Relaxed structures from a DFT study of one Sr atom on free-standing monolayer 1T-HfSe2 with one Se vacancy in the upper face

They can include metastable forms and reference structures, such as a clean host or a free molecule. Learned potentials proposed many of the starting structures, and made any amorphous part.

A slab (Hf16Se31Sr), relaxed in r2SCAN+rVV10:
48
Lattice="15.019 0 0 -7.5095 13.0068 0 0 0 17" pbc="T T F"
Se 5.557 11.879 6.343
Se 0.03 2.226 6.369
Se -5.57 11.921 6.37
Se 11.095 2.258 6.487
Se 7.502 8.484 6.494
Se 3.866 2.235 6.559
Se -1.932 5.412 6.598
Se 1.936 5.42 6.616
Se -3.79 8.628 6.598
Se 3.773 8.617 6.589
Se -0.001 8.67 6.603
Se -1.85 11.975 6.613
Se 1.839 11.965 6.585
Se 7.486 2.208 6.691
Se 5.654 5.384 6.693
Se 9.354 5.402 6.719
Hf 13.066 1.147 7.654
Hf 7.526 10.746 7.663
Hf 1.952 1.128 7.824
Hf 3.715 10.817 8.039
Hf 0.003 4.378 8.071
Hf -3.717 10.823 8.071
Hf 5.651 1.085 8.244
Hf 9.343 1.105 8.2
Hf 11.247 4.348 8.223
Hf 3.764 4.354 8.247
Hf 5.628 7.543 8.206
Hf -1.866 7.595 8.153
Hf 1.874 7.591 8.165
Hf 9.389 7.569 8.225
Hf 0 10.838 8.161
Hf 7.495 4.33 8.35
Se 3.563 0.001 9.623
Se 11.475 0.021 9.58
Se 13.238 3.035 9.563
Se 1.78 3.087 9.625
Se 5.754 9.935 9.586
Se 9.251 9.947 9.565
Se -0.005 6.46 9.71
Se -1.917 9.775 9.709
Se 1.926 9.786 9.689
Se 5.593 3.23 9.833
Se 9.437 3.22 9.825
Se -3.742 6.512 9.773
Se 3.733 6.526 9.784
Se 7.508 6.565 9.828
Se 0.008 12.98 9.78
Sr 6.842 12.644 10.657

A slab (Hf16Se31Sr), relaxed in r2SCAN+rVV10:
48
Lattice="15.019 0 0 -7.5095 13.0068 0 0 0 17" pbc="T T F"
Se -5.577 11.882 6.34
Se -0.055 2.233 6.393
Se 5.54 11.925 6.382
Se 3.898 2.263 6.488
Se 7.492 8.481 6.493
Se 11.138 2.234 6.571
Se -1.948 5.413 6.62
Se 1.9 5.413 6.616
Se -3.791 8.606 6.611
Se 3.758 8.626 6.623
Se -0.018 8.665 6.609
Se -1.859 11.972 6.588
Se 1.833 11.977 6.61
Se 7.516 2.203 6.725
Se 5.649 5.396 6.706
Se 9.347 5.379 6.704
Hf 1.931 1.15 7.66
Hf 7.469 10.739 7.664
Hf 13.058 1.126 7.842
Hf -3.723 10.811 8.027
Hf -0.024 4.366 8.103
Hf 3.7 10.822 8.081
Hf 5.659 1.097 8.205
Hf 3.755 4.345 8.227
Hf 9.378 7.537 8.207
Hf -1.884 7.581 8.179
Hf 1.86 7.582 8.171
Hf 5.61 7.558 8.222
Hf -0.012 10.817 8.171
Hf 9.361 1.075 8.261
Hf 11.241 4.348 8.263
Hf 7.502 4.334 8.362
Se 3.529 0.01 9.566
Se 1.77 3.019 9.593
Se 13.215 3.08 9.649
Se 5.76 9.949 9.583
Se 9.25 9.936 9.58
Se 3.921 13.002 9.628
Se -0.013 6.458 9.714
Se -1.948 9.786 9.707
Se 1.9 9.773 9.72
Se 5.566 3.211 9.829
Se -3.759 6.533 9.797
Se 3.722 6.515 9.788
Se 7.494 6.563 9.816
Se -0.034 12.984 9.789
Se 9.405 3.226 9.859
Sr -6.869 12.639 10.66

A slab (Hf16Se31Sr), relaxed in r2SCAN+rVV10:
48
Lattice="15.019 0 0 -7.5095 13.0068 0 0 0 17" pbc="T T F"
Se 3.912 2.256 5.989
Se 11.103 2.256 5.989
Se 7.507 8.496 6.004
Se 7.507 2.152 6.115
Se -1.894 5.429 6.139
Se 1.89 5.429 6.138
Se 5.649 5.4 6.13
Se 9.366 5.4 6.131
Se -3.752 8.671 6.126
Se -0.002 8.676 6.131
Se 3.747 8.671 6.126
Se -1.835 11.942 6.105
Se 1.831 11.942 6.106
Se -0.002 2.085 6.184
Se -5.694 11.94 6.199
Se 5.689 11.94 6.2
Hf 2.163 1.259 7.441
Hf 12.85 1.258 7.441
Hf 7.507 10.527 7.424
Hf -3.645 10.866 7.632
Hf 3.64 10.866 7.632
Hf 5.705 1.082 7.741
Hf 9.309 1.082 7.742
Hf 7.507 4.248 7.707
Hf -0.002 4.362 7.667
Hf 3.79 4.401 7.726
Hf 11.225 4.401 7.727
Hf 5.548 7.507 7.667
Hf 9.466 7.507 7.667
Hf -1.859 7.593 7.693
Hf 1.854 7.593 7.694
Hf -0.002 10.828 7.708
Se 3.681 0.03 9.186
Se 11.333 0.03 9.186
Se 1.873 3.175 9.19
Se 13.142 3.175 9.191
Se -5.639 9.846 9.213
Se 5.635 9.846 9.213
Se 5.632 3.251 9.29
Se 9.382 3.251 9.29
Se 7.507 6.435 9.275
Se -3.762 6.519 9.33
Se -0.003 6.48 9.272
Se 3.757 6.519 9.33
Se -1.899 9.765 9.275
Se 1.894 9.765 9.275
Se -0.003 12.998 9.337
Sr 7.507 8.653 11.011

A slab (Hf16Se31Sr), relaxed in r2SCAN+rVV10:
48
Lattice="15.019 0 0 -7.5095 13.0068 0 0 0 17" pbc="T T F"
Se -0.001 2.235 6.343
Se -5.598 11.85 6.372
Se 5.593 11.849 6.369
Se 3.914 2.249 6.487
Se 11.101 2.249 6.486
Se -1.935 5.414 6.587
Se 1.93 5.414 6.586
Se 7.507 8.525 6.556
Se -3.786 8.605 6.617
Se 3.781 8.604 6.616
Se -0.003 8.655 6.6
Se -1.86 11.954 6.599
Se 1.854 11.954 6.598
Se 7.507 2.186 6.718
Se 5.674 5.402 6.692
Se 9.34 5.402 6.69
Hf 1.967 1.101 7.659
Hf 13.05 1.1 7.656
Hf 7.507 10.735 7.823
Hf -0.001 4.366 8.036
Hf -3.723 10.8 8.074
Hf 3.719 10.799 8.072
Hf 5.648 1.075 8.222
Hf 9.368 1.074 8.221
Hf 3.789 4.347 8.2
Hf 11.225 4.347 8.198
Hf -1.876 7.576 8.163
Hf 1.871 7.576 8.163
Hf 5.619 7.554 8.245
Hf 9.396 7.553 8.244
Hf -0.002 10.812 8.157
Hf 7.508 4.332 8.348
Se 3.52 0.009 9.566
Se 11.496 0.008 9.563
Se 1.784 3.041 9.581
Se 13.231 3.04 9.58
Se 5.725 9.905 9.624
Se 9.289 9.904 9.624
Se -0.003 6.429 9.686
Se -1.916 9.763 9.712
Se 1.912 9.764 9.711
Se 5.578 3.208 9.823
Se 9.438 3.208 9.822
Se -3.728 6.493 9.783
Se 3.724 6.494 9.784
Se 7.508 6.531 9.829
Se -0.001 12.977 9.776
Sr -0.004 0.746 10.657

A slab (Hf16Se31Sr), relaxed in r2SCAN+rVV10:
48
Lattice="15.019 0 0 -7.5095 13.0068 0 0 0 17" pbc="T T F"
Sr 7.511 10.862 5.965
Se 3.912 2.257 7.688
Se 11.104 2.257 7.686
Se 7.508 2.183 7.848
Se -1.899 5.43 7.79
Se 1.896 5.431 7.791
Se 5.653 5.432 7.832
Se 9.363 5.433 7.836
Se 7.508 8.537 7.755
Se -3.778 8.677 7.83
Se -0.002 8.676 7.796
Se 3.773 8.676 7.831
Se -1.886 11.929 7.839
Se 1.882 11.927 7.839
Se -0.002 2.073 7.871
Se -5.704 11.922 7.973
Se 5.697 11.919 7.967
Hf 2.164 1.316 9.176
Hf 12.85 1.311 9.172
Hf 0 4.388 9.325
Hf 5.706 1.089 9.436
Hf 9.308 1.088 9.436
Hf 3.802 4.434 9.416
Hf 11.215 4.433 9.416
Hf -1.864 7.58 9.359
Hf 1.861 7.58 9.361
Hf 7.505 10.459 9.434
Hf -3.665 10.791 9.44
Hf -0.002 10.828 9.367
Hf 3.662 10.79 9.44
Hf 7.506 4.363 9.461
Hf 5.554 7.513 9.472
Hf 9.459 7.517 9.472
Se 3.659 0.041 10.888
Se 11.357 0.041 10.888
Se 1.865 3.215 10.885
Se 13.149 3.213 10.879
Se -0.003 6.476 10.93
Se 5.619 3.258 10.976
Se 9.397 3.258 10.974
Se -3.707 6.51 11.035
Se 3.7 6.512 11.035
Se 7.508 6.512 10.994
Se -1.853 9.73 10.978
Se 1.849 9.732 10.977
Se -5.617 9.766 11.008
Se 5.611 9.765 11.01
Se -0.002 12.989 11.014

A slab (Hf16Se31Sr), relaxed in r2SCAN+rVV10:
48
Lattice="15.019 0 0 -7.5095 13.0068 0 0 0 17" pbc="T T F"
Sr 5.53 9.797 6.002
Se 11.113 2.258 7.638
Se 7.545 8.471 7.626
Se 3.912 2.267 7.657
Se -0.008 2.085 7.849
Se 7.506 2.184 7.791
Se -1.89 5.431 7.769
Se 1.883 5.434 7.796
Se 5.638 5.421 7.793
Se 9.365 5.41 7.774
Se 3.69 8.624 7.799
Se -3.759 8.668 7.771
Se 0.003 8.664 7.787
Se -1.872 11.936 7.789
Se 1.883 11.922 7.783
Se -5.715 11.95 7.874
Se 5.707 11.974 7.856
Hf 2.17 1.266 9.113
Hf 12.853 1.324 9.135
Hf 7.573 10.471 9.196
Hf -0.018 4.361 9.321
Hf -1.897 7.59 9.341
Hf -3.726 10.816 9.342
Hf -0.022 10.823 9.336
Hf 5.715 1.081 9.398
Hf 9.313 1.101 9.375
Hf 7.52 4.345 9.41
Hf 3.785 4.424 9.399
Hf 11.214 4.441 9.369
Hf 1.786 7.546 9.408
Hf 5.614 7.5 9.429
Hf 9.462 7.515 9.39
Hf 3.691 10.856 9.399
Se 3.686 0.042 10.847
Se 11.351 0.05 10.857
Se 1.867 3.179 10.85
Se 13.124 3.213 10.863
Se 5.628 3.257 10.932
Se 9.394 3.254 10.933
Se -0.036 6.467 10.948
Se 7.523 6.504 10.946
Se -1.886 9.762 10.922
Se 1.878 9.759 10.926
Se 5.687 9.799 10.854
Se 9.372 9.765 10.897
Se -3.731 6.51 10.998
Se 3.735 6.526 10.992
Se 0.014 12.995 10.969

A slab (Hf16Se31Sr), relaxed in r2SCAN+rVV10:
48
Lattice="15.019 0 0 -7.5095 13.0068 0 0 0 17" pbc="T T F"
Sr -0.001 0 5.993
Se 3.913 2.263 7.658
Se 11.101 2.261 7.657
Se 7.508 8.487 7.659
Se -0.001 2.167 7.844
Se 7.506 2.192 7.817
Se -1.888 5.427 7.795
Se 1.884 5.426 7.796
Se 5.65 5.41 7.818
Se 9.365 5.409 7.818
Se -3.757 8.662 7.796
Se -0.002 8.673 7.786
Se 3.752 8.662 7.796
Se -5.637 11.924 7.847
Se -1.871 11.929 7.795
Se 1.867 11.929 7.795
Se 5.632 11.925 7.845
Hf 2.207 1.276 9.156
Hf 12.809 1.276 9.155
Hf 7.507 10.457 9.155
Hf -1.877 7.591 9.345
Hf 1.871 7.59 9.346
Hf -0.002 10.837 9.345
Hf 5.724 1.077 9.408
Hf 9.292 1.077 9.407
Hf 3.792 4.421 9.408
Hf 11.222 4.422 9.407
Hf -0.003 4.469 9.389
Hf 5.576 7.512 9.409
Hf 9.439 7.512 9.409
Hf -3.642 10.774 9.39
Hf 3.638 10.774 9.389
Hf 7.507 4.337 9.456
Se 3.677 0.016 10.857
Se 11.336 0.018 10.856
Se 1.851 3.18 10.856
Se 13.165 3.179 10.856
Se 5.681 9.815 10.857
Se 9.334 9.813 10.857
Se 5.618 3.245 10.963
Se 9.399 3.246 10.962
Se -3.736 6.516 11.006
Se -0.003 6.524 10.96
Se 3.732 6.516 11.007
Se 7.506 6.519 10.963
Se -1.861 9.746 10.96
Se 1.858 9.745 10.961
Se -0.001 12.985 11.006

A slab (Hf16Se31Sr), relaxed in r2SCAN+rVV10:
48
Lattice="15.019 0 0 -7.5095 13.0068 0 0 0 17" pbc="T T F"
Se 4.061 2.319 6.558
Se 7.53 8.331 6.558
Se -5.694 11.957 6.686
Se 5.701 5.378 6.802
Se -3.712 8.585 6.773
Se 0.042 8.649 6.834
Se -1.78 11.928 6.771
Se -0.018 2.174 6.926
Se -1.866 5.366 6.925
Se 1.917 5.432 6.853
Se 3.76 8.632 6.856
Se 1.929 11.939 6.925
Se 5.618 11.933 6.929
Se 7.621 2.18 6.954
Se 9.429 5.312 6.955
Se 11.529 2.017 7.836
Hf 2.217 1.288 7.851
Hf 7.502 10.442 7.856
Hf -3.704 10.813 8.202
Hf 5.691 1.06 8.385
Hf 0.133 4.329 8.408
Hf 3.848 4.38 8.404
Hf 5.638 7.482 8.403
Hf 9.437 7.549 8.385
Hf -1.81 7.616 8.398
Hf 1.921 7.563 8.441
Hf 3.825 10.732 8.414
Hf 0.011 10.773 8.404
Hf 7.453 4.364 8.512
Hf 9.214 0.925 8.572
Hf 11.316 4.567 8.567
Sr 14.04 0.568 9.31
Se 3.612 0.009 9.698
Se 9.31 9.873 9.7
Se 1.958 3.053 9.842
Se 5.845 9.782 9.845
Se -1.94 9.791 9.924
Se 5.6 3.204 9.996
Se 0.038 6.52 9.974
Se 3.788 6.489 10.019
Se 7.536 6.555 9.989
Se 1.884 9.712 9.979
Se -3.744 6.653 10.096
Se -0.122 12.925 10.101
Se 9.189 3.361 10.265
Hf 11.33 2.133 10.418
Se -1.606 3.535 10.442
Se 3.643 12.634 10.44

A slab (Hf16Se31Sr), relaxed in r2SCAN+rVV10:
48
Lattice="15.019 0 0 -7.5095 13.0068 0 0 0 17" pbc="T T F"
Sr 13.188 1.055 5.964
Se 3.942 2.243 7.683
Se 7.538 8.473 7.687
Se 7.563 2.164 7.833
Se 11.174 2.219 7.753
Se -1.855 5.383 7.831
Se 1.907 5.395 7.836
Se 5.674 5.396 7.849
Se 9.417 5.377 7.834
Se -3.726 8.63 7.789
Se 0.033 8.653 7.796
Se 3.792 8.66 7.84
Se -1.827 11.917 7.788
Se 1.921 11.921 7.833
Se -5.684 11.951 7.867
Se -0.007 2.093 7.965
Se 5.694 11.966 7.969
Hf 2.251 1.199 9.166
Hf 7.595 10.459 9.172
Hf -3.679 10.795 9.323
Hf 5.771 1.059 9.414
Hf 12.84 1.257 9.434
Hf 0.031 4.419 9.436
Hf 3.824 4.382 9.433
Hf 5.627 7.504 9.437
Hf 9.478 7.48 9.416
Hf -1.847 7.587 9.361
Hf 1.897 7.576 9.366
Hf 0.015 10.814 9.363
Hf 3.698 10.77 9.442
Hf 9.318 1.037 9.473
Hf 7.561 4.306 9.46
Hf 11.27 4.418 9.473
Se 1.896 3.13 10.88
Se -5.63 9.766 10.882
Se -1.871 9.752 10.928
Se 5.746 9.799 10.886
Se -3.764 13.001 10.879
Se -1.828 3.245 11.009
Se 5.662 3.22 10.973
Se 9.423 3.231 10.991
Se -3.691 6.525 11.036
Se 0.024 6.519 10.976
Se 3.77 6.493 11.013
Se 7.551 6.492 10.976
Se 1.875 9.726 10.978
Se 0.012 12.941 11.036
Se 3.784 12.969 11.012
